Computed values

DD-r²SCAN run on o-hafnia in Pca21, substitutional Ta on the Hf site (TaHf), μ_tot(q = -2) = 1 μB, μ_tot(q = -3) = 0 μB, q = -3 in a metastable atomic configuration (remark: one charge is never the lowest (negative U); such values missed their lab check) finished: PL band width W(0 K) for hole capture by the -3 state = 0.39 eV